First-principles data

Q: What does HSE06 on r2SCAN geometries give for an O atom (bonded to 2 In and 1 Zn; 3.53 Å from the defect) at an O vacancy (charge 0; the missing O was bonded to 3 In and 1 Ga; nearest metals In at 1.7 Å, In at 2.2 Å, Ga at 2.2 Å, In at 2.3 Å and Ga at 3.5 Å) in amorphous InGaZnO4 (remark: such values missed their lab check; a learned potential made the glass; it may ionize in a larger cell)?
A: The oxygen-17 quadrupolar coupling C_Q is 5.07 MHz.